PET-MAD-S 1.6 (machine-learned potential) run on Ca4RuIrRh2N4 (Fmmm) finished: transverse acoustic velocity vT in polycrystalline form = 2.947 km/s, elastic Debye temperature θD = 390.6 K
DFT (LDA) run on WMn2Pt (P4/mmm, #123), uniaxial strain ∥ [110]: -0.8% finished: density of states within about 0.2 eV of the Fermi energy = 0.951 states/eV per atom, ⟨vF⟩ = 3.384 10⁵ m/s, DOS spin polarization near EF = -9.04 %, largest on-site spin moment = 0.770 Bohr magnetons, elastic strain energy = 1.169 meV per atom, σ_uniaxial (tensile > 0) = -3.558 GPa
DFT (LDA) run on LiSc2NbO6 (R3, #146) (remark: doubtful: it includes the strain energy of another functional's geometry) finished: heat of formation = -3.41 eV/atom
BEEF-vdW run on XA-type Fe2CoSi (remark: without LO-TO splitting) finished: top zone-centre optical mode = 328 cm^-1